amorphous In-Ga-Zn oxide (In:Ga:Zn = 3:2:1), In atom (bonded to 6 O at 2.11 to 2.42 Å), defect-free, quenched sample 7
functional: r²SCAN with semicore states
remark: such values missed their lab check, which had only other elements; a learned potential made the glass
C_Q (e²qQ/h) of ¹¹⁵In: -103 MHz

cubic GaAl₃P₄ in P4̄3m, No. 215, Ni on the Ga site (NiGa), ordered structure, atoms exchanged with the bulk elements
functional: r²SCAN with HSE06 band edges
remark: not checked against measurements
defect formation energy with E_F halfway between the VBM and CBM: 1.91 eV
favoured charge state with the Fermi energy at the middle of the band gap: -1 e

α-GaN, interstitial W (Wᵢ), charge +1, spin 1/2, about Cs symmetry, nucleus: Ga with 4 N at 1.88 to 1.96 Å, 3.51 Å from the atom with the most spin
functional: r²SCAN on HSE06 geometries
remark: the isotropic part lacks core polarization; in a test radical the isotropic part was over 25% off the all-electron value
Fermi contact term for ⁶⁹Ga: 65.1 MHz
anisotropic part (A∥ − a_iso)/2 of the ⁶⁹Ga hyperfine interaction: 3.02 MHz

gaseous TiH(iPr)3, name: hydridotriisopropyltitanium
functional: ωB97M-V//ωB97X-D3(BJ)
energy change of the cation on relaxation from the neutral geometry (with rearrangement): -2.95 eV
E(anion//anion) − E(anion//neutral): -0.45 eV

the reaction Hf(CH3O)(MeCp)(CH3)* → Hf(MeCp)(CH3)* + CH3O* on Si-terminated HfSi(210) (axes b < c < a)
functional: rev-vdW-DF2
r(Hf···O) of the scissile bond in the transition structure: 3.09 Å
magnitude of the imaginary frequency at the transition state in the rigid-slab approximation: 93 cm⁻¹
Q_ads^TS (Bader, net): -0.35 e
change in forward activation energy on including zero-point energy: -0.04 eV

bare Ir(111), band of the antisymmetric Si-C stretch of CH3 bonded to Si (mixed with the rock of CH3 bonded to Si; 2 modes per cell) at the reacting site before the step Cl* + SiMe3* → SiMe3Cl (earlier: SiMe3Cl dissociates at its bond to Cl), 1.0 nm² cell
functional: r²SCAN+rVV10
average length of the bonds undergoing the stretching vibration: 1.881 Å
Cartesian interatomic force constant along the bond: 13.6 eV/Å²
share of the assigned vibration in the band: 53 %

carbon on the silicon site near the interface of nitrided SiO₂ on 4H-SiC(112̄0), 2.3 Å into the 4H-SiC from interface 1, at a site bonded to 3 C + 1 N, Fermi level at the VBM of 4H-SiC, against graphite and Si
functional: HISS
remark: one site in one model; not checked against measurements
defect formation energy E_f for q = +1: 4.72 eV
defect formation energy E_f for q = 0: 4.73 eV
defect formation energy E_f for q = -1: 8.53 eV
defect formation energy E_f for q = -2: 12.38 eV

amorphous Ga-Zn oxide (Ga:Zn = 1:2), Zn atom (bonded to 4 O; to 5 O without the defect; 2.70 Å from the defect) at interstitial H (charge -1; as H on metal; nearest metals Zn at 1.7 Å, Zn at 1.8 Å, Zn at 2.7 Å, Zn at 3.0 Å and Zn at 3.3 Å)
functional: LAK on r²SCAN geometries
remark: such values missed their lab check; a learned potential made the glass; usually not the lowest form at this charge; includes a lasting rearrangement of the glass
C_Q(⁶⁷Zn): 31.1 MHz

dissociation of adsorbed N₂H₄ into NH₂NH* and H* on Ru(101̄5) bearing 2.2 trimethylenemethane per nm², 1.35 nm² cell, tmm: trimethylenemethane
functional: harmonic transition-state theory on RPBE//rev-vdW-DF2
remark: the layer rearranges into a lower form than its reference; the layer has a lower arrangement that the search missed; counts from the reactant's rearranged layer; the search may have missed a lower arrangement of the layer
log10 of the forward rate coefficient in s⁻¹ at 200 °C: 7.7
log10 of the forward rate coefficient in s⁻¹ at 300 °C: 8.6
log10 of the forward rate coefficient in s⁻¹ at 400 °C: 9.4
log10 of the site-normalized backward rate constant in s⁻¹ at unit coverages, 300 °C: 5.6

amorphous Ga-Zn oxide (Ga:Zn = 5:1), O atom (bonded to 2 Ga and 1 Zn at 1.83 to 1.94 Å), defect-free, quenched sample 7
functional: r²SCAN with semicore states
remark: such values missed their lab check; a learned potential made the glass
¹⁷O quadrupole coupling constant (C_Q): 6.52 MHz

InAl3P4 in P-43m, Ba on In's site, an ordered alloy
functional: HSE06 hybrid DFT
remark: this charge state isn't settled
nearest-neighbour Ba–P distance, charge state +2: 2.95 Å
off-centre displacement of the Ba atom at charge +2: 0.87 Å

cubic Ta in Im3̄m, No. 229, Ta-site Os impurity at the screw dislocation (b = 1/2⟨111⟩), dislocation with b = 1/2⟨111⟩ lying along ⟨111⟩, defect–image distance 8.5 Å along the line
functional: GGA-PBEsol
Os nearest-neighbour distance in bulk: 2.78 Å
Löwdin partial charge of Os in bulk material: 0.25 e

polar Pca2₁ phase of ZrO₂ with 6.25 cat.% Sn, (111) thin film, in-plane biaxial strain -2%, one Zr₃₀Sn₂O₆₄ quasirandom supercell, homogeneous ferroelectric switching with the path passing through the tetragonal polymorph
functional: r²SCAN+rVV10
mean anion shift relative to the cation sublattice: 0.595 Å
path-averaged effective charge of an anion: -1.97 e

a-In–Ga–Zn–O with cation ratio In:Ga:Zn = 1:3:6, O atom (of a hydroxyl; neighbours Ga at 1.93 Å (which has 4 O), Ga at 1.98 Å (4 O); H at 0.975 Å; 0.98 Å from the defect) at interstitial H (charge +1; as a hydroxyl; nearest metals Ga at 2.4 Å, Ga at 2.5 Å, Zn at 2.8 Å, In at 3.4 Å and Zn at 3.5 Å)
functional: HSE06 on r²SCAN geometries
remark: such values missed their lab check; a learned potential made the glass
¹⁷O quadrupole coupling constant (C_Q): 6.98 MHz
η (EFG): 0.77

CCHCHCHCHCC* dissociating to CHCHCHC* + CHCC* on Al/Cu-terminated θ-CuAl₂ (101)
functional: rev-vdW-DF2
remark: this method missed its lab check; the surface itself rearranges; the barrier may be far too high, as the path may not begin at the reactant's lowest pose
activation energy from the adsorbed reactant: 1.31 eV

the reaction Ni(iPr-dad)2* → Ni(CH3CH(CH3)NCHCHNC(CH3)CH3)(iPr-dad)* + H* on Al/Ni-terminated NiAl(110) precovered with 8.5 H per nm², 1.64 nm² cell, iPr-dad: 1,4-diisopropyl-1,4-diazabutadiene
functional: r²SCAN+rVV10//rev-vdW-DF2
remark: the same calculation in rev-vdW-DF2 missed its lab check on clean surfaces' barriers; any barrier to entering the layer is left out
energy of the activated complex relative to the reactant in the gas phase: -0.48 eV

N₂* on PhEt-covered Mo(110) (1.7 PhEt nm⁻²), 1.75 nm² cell, PhEt: ethylbenzene
functional: RPBE//rev-vdW-DF2
remark: the same calculation in rev-vdW-DF2 missed its lab check on clean surfaces; the search may have missed a lower arrangement of the layer
ΔE_ads (negative for stable adsorption): -0.67 eV

H₂* + F* → HF* + H* step on Al/Rh-terminated RhAl(110) bearing a F precoverage of 9.9 atoms per nm², 1.01 nm² surface supercell
functional: RPBE//rev-vdW-DF2
remark: the surface itself rearranges; the layer rearranges into a lower form than its reference; the layer has a lower arrangement that the search missed; the barrier may be too high, as the path starts above the reactants' lowest state; the search may have missed a lower arrangement of the layer; may include a further rebuilding of the surface; only an estimate, as no saddle converged
reverse barrier height, E_b,rev, from products at infinite separation on the surface: 0.88 eV

gaseous V(iPr)Cl3, name: trichloro(isopropyl)vanadium
functional: binary-encounter-Bethe (BEB) theory on G0W0 levels//ωB97X-D3(BJ)
remark: not checked against measurements
rate coefficient for ionization by electron impact (Maxwell–Boltzmann distribution, k_BT_e = 2 eV): 4.1e-16 m³/s
rate coefficient for ionization by electron impact (Maxwell–Boltzmann distribution, k_BT_e = 3 eV): 3.9e-15 m³/s
rate coefficient for ionization by electron impact (Maxwell–Boltzmann distribution, k_BT_e = 5 eV): 2.8e-14 m³/s
rate coefficient for ionization by electron impact (Maxwell–Boltzmann distribution, k_BT_e = 10 eV): 1.5e-13 m³/s

H-containing amorphous SiOCN (11 at.% H, simulated as Si₄₀O₄₀N₁₈C₁₀H₁₄), reaction Si-O + HBr → Si-Br + H-O of one molecule with one Si-O bond, local geometry of one 1.67 Å bond selected for low product-state energy: target Si linked to 3 O and 1 C, outgoing O to 2 Si with a bridging angle of 153°
functional: PBE0-D3(BJ) on r²SCAN+rVV10 geometries
remark: the glass is a bond-switching model
computed band gap E_g at Γ of the pristine host (no molecule present): 6.46 eV
computed Γ-point band gap of the supercell in the pre-reaction complex: 6.46 eV
computed E_LUMO − E_HOMO at Γ for the TS cell: 5.32 eV
computed E_g (supercell, Γ, product state): 6.49 eV

hexagonal TaN in P6̄2m, No. 189, solute Zn atoms, chemical potentials bounded by the elemental phases or spontaneous vacancy formation, competing compounds not considered
functional: RPBE on r²SCAN geometries
remark: not checked against measurements; may not be converged with the cell's size; this route is in doubt
equilibrium interstitial diffusion activation energy Q in the Ta-rich limit, measured from its lowest-energy site: 7.25 eV
equilibrium interstitial diffusion activation energy Q in the N-rich limit, measured from its lowest-energy site: 9.22 eV

reaction 2 MoCl4(g) + 2 N2H4(g) → Mo2N(s) + 3/2 N2(g) + 8 HCl(g)
functional: RPBE//rev-vdW-DF2
remark: this method missed its lab check, putting depositions too far uphill
electronic reaction energy ΔE_r: 0.14 eV
free energy change of the reaction at 200 °C, 1 bar of each gas: -3.98 eV
free energy change of the reaction at 300 °C, 1 bar of each gas: -4.64 eV
free energy change of the reaction at 400 °C, 1 bar of each gas: -5.32 eV

gas-phase dissociation MnCp(CO)2(OH2)⁺ → Mn(CO)2(OH2)⁺ + Cp
functional: ωB97M-V//ωB97X-D3(BJ)
remark: not checked against measurements; the double hybrid and the other functionals disagree
dissociation energy D_0: 3.08 eV

the reaction Hf(NH3)Br4* → Hf(HBr)(NH2)Br3* on Hf/N-terminated HfN(100)
functional: RPBE//rev-vdW-DF2
remark: this method puts whole depositions too far uphill
reaction energy for separately adsorbed reactants and products: 1.48 eV

cubic Fe in Im3̄m, No. 229, (100) cleavage through a layer of substitutional As on Fe sites, 1 As per 4 primitive in-plane unit cells (planar density 3.22 × 10¹⁴ cm⁻²), electrically neutral cell, cleaved between layers initially 1.39 Å apart, As on the relaxed fracture surface
functional: GGA-PBEsol
electron work function (of the face with As): 3.9 eV

tetragonal Hf₀.₅Zr₀.₅O₂ in P42/nmc with La at 6.25% and Y at 6.25% of the cation sites and O vacancies at 3.12% of the O sites for charge neutrality, stress-free, Hf₁₄Zr₁₄La₂Y₂O₆₂ SQS supercell, one configuration
functional: r²SCAN+rVV10
remark: not checked against measurements
Hill-averaged bulk modulus: 197 GPa
VRH shear modulus: 60 GPa

the reaction Pt(CH3)2(CO)2* → Pt(CH2)(CH3)(CO)2* + H* on Si-terminated PtSi(011) (axes b < a < c) precovered with 15.8 Si per nm², 1.58 nm² cell
functional: RPBE//rev-vdW-DF2
remark: the surface itself rearranges; the search may have missed a lower arrangement of the layer; a lower path, on which other bonds change too, may exist; it binds differently on the clean surface
ΔΔE_TS (covered − clean, each vs. gas phase): 0.96 eV

a single Mn adatom at a B step (with a triangular microfacet) of Mg(0001)
functional: transition-state theory on RPBE with r²SCAN+rVV10's prefactor
remark: the same calculation in r2SCAN+rVV10 missed its lab check on barriers; only a scale, as the barrier is under 3 kT
Γ_hop per path on the terrace at 25 °C: 6.5e+11 s⁻¹
Γ_hop per path on the terrace at 100 °C: 7.1e+11 s⁻¹
Γ_hop per path on the terrace at 250 °C: 7.9e+11 s⁻¹
Γ_hop per path on the terrace at 400 °C: 8.4e+11 s⁻¹

fluorinated bixbyite In₂O₃(111) with 3.4 F/nm², ligand transfer F* + AlCl(CH3)2 → CH3* + AlFCl(CH3), which hands CH3 to a top In atom (originally bonded to 3 O and 3 F; already with 2 CH3 in place of as many F; already 2.7 Å from its original site), surface unit cell of 1.78 nm²
functional: RPBE//r²SCAN+rVV10
remark: not checked against measurements; other bonds change too
reaction energy at infinite separation of both reactants and products: -0.13 eV
reaction energy to the adsorbed products, referenced to the separated reactants, excluding desorption: -1.10 eV
product desorption energy: 0.97 eV

V_O near the a-Y₂O₃/a-SiO₂ interface, 3.0 Å from interface 1 in a-SiO₂, coordinated by 2 Si
functional: HISS
remark: one site in one model; a metastable level in HSE06; a nearby site is lower; a lower state of another sort isn't counted; includes a wider rearrangement of the stack; not converged with the cell's size; the same calculation in HSE06 missed its lab check
(+2/+1) charge transition level above the VBM of amorphous Y₂O₃: 3.73 eV

aqueous cleavage of the Ti-N bond of Ti(OOH)(OH)2-NHTi(OH)3 (a cluster model of titanium nitride in peroxide) by F⁻, with 3 extra explicit water molecules and 1 M etchant, route where the new group first attaches to the metal
functional: PBE0-D3(BJ)/SMD//B3LYP-D4
remark: this method missed its lab check; the change with temperature is unreliable; the metal has fewer neighbors than in many solids, so may react far more easily than its film; the metal may hold too few waters; ωB97M-V's barriers on metals are below measured ones; forms with a further bridge, which can be much lower, were left out
log10 of the per-bond transition state theory rate in s⁻¹ at 80 °C in 1 M etchant: 4.8

initially bare NbN(100) after substitution of 2.6 N per nm², each by 3 Cl, removal of one surface atom as NbCl5(g), surface unit cell of 0.78 nm²
functional: rev-vdW-DF2//r²SCAN+rVV10
remark: not checked against measurements; an upper bound
energy required for removal at the least strongly held site found, any ligands being taken from the surface: 5.62 eV